DFT results

Compound  Space group  Theory  Result
tetragonal SnTiO3  P4mm  GGA-PBEsol  elastic constant C44 27.93 GPa; highest zone-centre vibration of the computed cell 836.2 cm⁻¹; Poisson's ratio (Hill average) 0.285; longitudinal speed of sound in a polycrystal 4.794 km/s; transverse speed of sound in a polycrystal 2.630 km/s; elastic Debye temperature 372.0 K
Y3Sb2Te  P-3m1  PET-OMat-S (machine-learned potential)  elastic constant C44 47.28 GPa; Poisson's ratio (Hill average) 0.275; longitudinal speed of sound in a polycrystal 4.158 km/s; transverse speed of sound in a polycrystal 2.318 km/s; elastic Debye temperature 247.9 K